Computed values

ScCo₂BSi (I4mm, #107) by GGA-PBEsol → c33 298.2 GPa, c44 129.4 GPa, direction-averaged Drude plasma frequency 4.911 eV, intraband plasma frequency ωp (E ∥ ab) 4.201 eV, free-carrier plasma energy in the c direction 6.087 eV, directionally averaged resistivity–mean free path product 11.01 10⁻¹⁶ Ω m²